First-principles data

HSE12s predicts that the (110) IrTiO₄ surface [I4₁md] (4.6 Å film) has a calculated band gap of 0.0 eV.
HSE gives the (100) PdRhFe surface [P4/nmm] (6.7 Å film) a calculated band gap of 0.0 eV.
DFT-LDA gives the (010) HgK₂SeTe surface [P2₁/m] (9.1 Å film) a calculated band gap of 1.7 eV.
N12 gives ZrAuGa [F-43m] a calculated band gap of 0.4 eV.
HSE predicts that Ru₅Ti₄Ge [P4/mmm] has a calculated band gap of 0.0 eV.
As measured, bulk TiNi (martensite, P21/m) has a band gap of 0 eV (metallic, no gap). HSE gives the (100) monoclinic TiNi surface (8.4 Å film) a calculated band gap of 0.0 eV.
B3LYP predicts that Y₂S₂Te [Immm] has a calculated band gap of 3.0 eV.
SCAN gives TiHfSc₄O₁₀ [Amm2] a calculated band gap of 3.6 eV.
GGA-PBEsol gives the (11-20) BiCa₂Sb surface [R3m] (4.9 Å film) a calculated band gap of 0.2 eV.
GGA-PBEsol predicts that AlGa₃P₂NAs [Pm] has a calculated band gap of 0.0 eV.
r²SCAN predicts that the (101) MoV₈ surface [I4/mmm] (11.3 Å film) has a calculated band gap of 0.0 eV.
HSEsol predicts that a free-standing 2D crystal of Pt₄HfS₂Se₈ [Cm] (2 layers) has a calculated band gap of 1.0 eV.
HSE gives the (101) ZrMgN₂ surface [I4₁/amd] (8.0 Å film) a calculated band gap of 2.7 eV.
HSE predicts that a film, in (001) orientation, of ThN (about 13 Å thick) has a calculated band gap of 0.0 eV.
OFR2 predicts that La₄N₂SSe₂ [C2/m] has a calculated band gap of 1.0 eV.
sX-LDA predicts that the (100) ZnAu₂Ca₂ surface [P4/mbm] (11.0 Å film) has a calculated band gap of 0.0 eV.